Calculated properties

Task: estimate the SevenNet-0 (machine-learned potential) result for a neutral Ni vacancy (site 1 of 3) in La₂Ni₄AgP₃ [P4̄m2, No. 115] (relative to the pure elements, supercell of 30 atoms).
Answer: E_f 0.62 eV